Simulation summary

* In₃PAs₂ (space group Cmc2₁, no. 36): mBJ m_h* (harmonic average over directions) 0.187 m0
* ordered Zr₀.₂₅Ti₀.₇₅O₂ (space group C222, no. 21), +1.2% biaxial strain in the (100) plane: DFT (PBEsol) (remark: doubtful) m_h* (harmonic average over directions) 2.696 m0
* ordered Ga₀.₅Sc₀.₅N (space group Pmc2₁, no. 26): DFT (PBE) (remark: doubtful) m_h* (harmonic average over directions) 3.040 m0
* Mo4S7Se (space group P3m1), -1.5% biaxial strain in the (0001) plane, other dimensions held: GFN1-xTB (tight binding) (remark: doubtful: it relaxed to a cell whose proportions differ from the given one's by over 8%) m_h* (harmonic average over directions) 1.088 m0, strain energy per atom 4.798 meV per atom, mean biaxial stress (tension positive) -2.920 GPa